* Co3Fe2Mn2 (space group I4/mmm): PET-OMat-S (machine-learned potential) incompressibility 171 GPa
* cinnabar-type CdTe (space group P3121), Mo substituting for Cd, 1 in 12: GGA-PBEsol substitutional energy 2.46 eV